According to PET-OMAD-S (machine-learned potential), TaTi5 (No. 189) has an incompressibility of 124 GPa.
At the DFT-PBEsol level, Fe9Co2Ni (P4/mmm) shows an incompressibility of 210 GPa.
According to DFT-PBEsol, HfAgZn2 (Fm-3m) has an incompressibility of 123 GPa.
At the SevenNet-0 (machine-learned potential) level, Au2In2Sc3Zn2 (No. 8) shows an incompressibility of 79 GPa.
According to MACE-MPA-0 (machine-learned potential), CaPb2Te3 (No. 71) (on the lattice of CaSn2Te3) has an incompressibility of 45 GPa.
At the SevenNet-0 (machine-learned potential) level, MgZrRhIn (F-43m) shows an incompressibility of 124 GPa.
According to PET-MAD-S 1.6 (machine-learned potential), Ag3NbS3Te (No. 160) has an incompressibility of 19 GPa.
According to DFT-PBEsol, cesium hexabromotungstate(IV) (No. 225) has an incompressibility of 12 GPa.
At the SevenNet-0 (machine-learned potential) level, AuOSY (No. 67) shows an incompressibility of 87 GPa.
According to DFT-HSE06, CNSi2V4 (No. 164) has an incompressibility of 237 GPa.
According to MACE-MPA-0 (machine-learned potential), Sn2CoNi9 (P4/mmm) has an incompressibility of 180 GPa.
According to DFT-PBEsol, CdMg3SeTe4Zn (No. 8) has an incompressibility of 41 GPa.